First-principles data

CaScInGa (space group P4mm); r²SCAN; mean atoms-in-molecules (AIM) basin volume for Ca: 14.9 Å3; mean atoms-in-molecules (AIM) basin volume for Sc: 13.1 Å3; mean atoms-in-molecules (AIM) basin volume for In: 34.3 Å3; mean atoms-in-molecules (AIM) basin volume for Ga: 30.2 Å3
Sr2NdBiO6 (space group P21/c); r²SCAN; electric field gradient V_zz at Sr: -5.52 ×10²¹ V/m²; EFG asymmetry parameter η at the Sr site: 0.27; Sr quadrupolar coupling magnitude: 40.7 MHz; highest ν_NQR(Sr): 6.75 MHz; electric field gradient V_zz at Bi: 4.26 ×10²¹ V/m²; EFG asymmetry parameter η at the Bi site: 0.78
Sr-Ag-In-Sn compound Sr2Ag3In4Sn (space group P-4m2); r²SCAN; average Sr Bader charge: 1.41 e; average Ag Bader charge: -0.67 e; average In Bader charge: -0.12 e; average Sn Bader charge: -0.33 e
Zr-Ta compound Zr5Ta (space group Cm); r²SCAN; perceptual lightness L*: 79; color coordinate a*: 1; color parameter b*: 1; CIE 1976 a,b chroma: 2